pentacopper silicide (10-10) (P-62m), slab thickness = 11.4 Å / LDA / WF: 4.89 eV
Co5GaB2 (Immm) / r2SCAN (remark: doubtful: it relaxed to a cell whose proportions differ from the given one's by over 8%) / atomic volume: 9.9 Å^3/atom